First-principles data

Task: estimate the r²SCAN-D4//ωB97X-D3(BJ) result for the gas-phase dissociation SiMe2(SiH3) → SiMe(SiH3) + CH3 (remark: not checked against measurements).
Answer: bond dissociation energy at 0 K 2.96 eV

Task: estimate the r²SCAN-D4//ωB97X-D3(BJ) result for the gas-phase dissociation CFBr2I → CFBrI + Br (remark: not checked against measurements).
Answer: bond dissociation energy at 0 K 2.34 eV

Task: estimate the PBE0-D3(BJ)//ωB97X-D3(BJ) result for the gas-phase dissociation GeF3(OH) → GeF2(OH) + F (remark: not checked against measurements).
Answer: bond dissociation energy at 0 K 5.15 eV

Q: What does B2GP-PLYP-D3(BJ)//ωB97X-D3(BJ) give for the Mn(CO)₅ + Br channel of gas-phase MnBr(CO)₅ dissociation (remark: not checked against measurements)?
A: The bond dissociation energy at 0 K is 2.12 eV.

Task: estimate the PBE0-D3(BJ)//ωB97X-D3(BJ) result for the reaction SF(g) → S(g) + F(g) (remark: not checked against measurements).
Answer: bond dissociation energy at 0 K 3.63 eV

Q: What does PBE0-D3(BJ)//ωB97X-D3(BJ) give for the gas-phase dissociation GeCl3(acac) → GeCl3 + acac (acac: acetylacetonato) (remark: not checked against measurements)?
A: The bond dissociation energy at 0 K is 2.86 eV.

Q: What does B2GP-PLYP-D3(BJ)//ωB97X-D3(BJ) give for the gas-phase dissociation SnH3(OiPr) → SnH2(OiPr) + H (remark: not checked against measurements)?
A: The bond dissociation energy at 0 K is 3.04 eV.

Q: What does ωB97M-V//ωB97X-D3(BJ) give for the gas-phase dissociation allyl → CH2CHCH + H (parent molecule: allyl radical) (remark: not checked against measurements)?
A: The bond dissociation energy at 0 K is 4.66 eV.

Task: estimate the PBE0-D3(BJ)//ωB97X-D3(BJ) result for the gas-phase dissociation Pd(CO)3 → Pd(CO)2 + CO (remark: not checked against measurements).
Answer: bond dissociation energy at 0 K 0.79 eV

Task: estimate the PBE0-D3(BJ)//ωB97X-D3(BJ) result for the gas-phase dissociation Hf(OH)3 → Hf(OH)2 + OH (remark: not checked against measurements).
Answer: bond dissociation energy at 0 K 5.48 eV

Q: What does ωB97M-V//ωB97X-D3(BJ) give for the RuO₂ + Br channel of gas-phase RuO₂Br dissociation (remark: not checked against measurements; unsure, as CCSD(T) disagrees)?
A: The bond dissociation energy at 0 K is 2.45 eV.

Task: estimate the r²SCAN-D4//ωB97X-D3(BJ) result for the gas-phase dissociation SiCl2(PH3) → SiCl2 + PH3 (remark: not checked against measurements).
Answer: bond dissociation energy at 0 K 0.41 eV

Task: estimate the B2GP-PLYP-D3(BJ)//ωB97X-D3(BJ) result for the gas-phase dissociation SnH2(tBu) → SnH2 + tBu (remark: not checked against measurements).
Answer: bond dissociation energy at 0 K 1.36 eV

Task: estimate the r²SCAN-D4//ωB97X-D3(BJ) result for the gas-phase dissociation SiCl3(OtBu) → SiCl3 + OtBu (remark: not checked against measurements).
Answer: bond dissociation energy at 0 K 4.75 eV

Task: estimate the CCSD(T)//ωB97X-D3(BJ) result for the SiFClBr + I channel of gas-phase SiFClBrI dissociation (remark: not checked against measurements).
Answer: bond dissociation energy at 0 K 3.12 eV

Q: What does r²SCAN-D4//ωB97X-D3(BJ) give for the loss of NCO from Si(NCO)₄ to give Si(NCO)₃ in the gas phase (remark: not checked against measurements)?
A: The bond dissociation energy at 0 K is 5.07 eV.